Calculated properties

At the DFT-PBE level, Na₂Ca₆BiSbO₁₂ (#148) (cell parameters taken from Na₂Sr₆BiSbO₁₂) shows a mean distance to the nearest neighbour of 2.216 Å and a mean distance from the Ca site to its 8 nearest neighbours of 2.735 Å.